Q: What does DFT (r2SCAN) give for Au migration by the vacancy mechanism in NiSi2 in Fm-3m (on Si's site, paired with a vacancy of Si)?
A: The Q_Bader(Au), lowest-energy state is -0.68 e, the Au magnetic moment in the lowest-energy configuration is 0 μ_B, the relaxation volume in the lowest-energy state is -6.3 Å³, the minimum Au-Ni distance in the ground state is 2.54 Å and the minimum Au-Si distance in the ground state is 2.63 Å.

Q: What does DFT (r2SCAN) give for Au migration by the interstitial mechanism in ZrSi2 in Cmcm (axes c < a < b)?
A: The Q_Bader(Au), lowest-energy state is -2.11 e, the Au magnetic moment in the lowest-energy configuration is 0 μ_B, the relaxation volume in the lowest-energy state is 22.2 Å³, the minimum Au-Si distance in the ground state is 2.38 Å and the minimum Au-Zr distance in the ground state is 2.93 Å.